Simulation summary

* PbSnBe2As4 (I-4, tetragonal), under 1 GPa: HSE12s theoretical min. direct gap 0.859 eV
* strontium zirconium selenide (SrZrSe3) (Pnma, orthorhombic), uniaxial strain ε = +0.5% along [001]: hybrid DFT (HSE06) theoretical min. direct gap 0.898 eV
* CaSc2O4 (Pnma), +4.5% uniaxial strain along [010]: DFT (LDA) theoretical min. direct gap 3.311 eV
* ZrTeS4 (P2/m): MN12-SX theoretical min. direct gap 1.610 eV
* Cu2ScLuO2Se2 (P4mm, tetragonal): hybrid DFT (HSE06) theoretical min. direct gap 2.328 eV, median ħω of optical transitions 6.385 eV
* Zn7BaO8 (P3m1, trigonal): DD-r2SCANH theoretical min. direct gap 3.016 eV
* Ag5FCl4 (I4/mmm, tetragonal), +1.2% equibiaxial strain in (001): vdW-DF2 theoretical min. direct gap 1.377 eV
* double perovskite NbCoSr2O6 (Fm-3m, cubic): hybrid DFT (HSE06) theoretical min. direct gap 3.709 eV